Simulation summary

Within PBE, ordered Ge₀.₅Si₀.₅O₂ (No. 65) (remark: doubtful: it includes the strain energy of another functional's geometry) is found to have an energy of formation of -2.08 eV per atom. Within rSCAN, a (1 0 0)-oriented surface of CaBe₂Ge₂ (No. 129) (3.9 Å thick film) is found to have a work function of 3.93 eV. A sheet of ZrSSe was studied in PBEsol, where its ionization potential equals 5.84 eV. A nanosheet of ordered GeSe₀.₇₅S₀.₂₅ was studied in MS2 (remark: doubtful: it includes the strain energy of another functional's geometry), where its energy of mixing from GeSe and GeS as such sheets equals 5.404 meV/atom.